Simulation summary

Calculations on In4AlBP2Bi4 [C222] (superlattice, 2/2 stacking) with r2SCAN yield an average distance from B to its 4 nearest neighbors of 2.443 Å.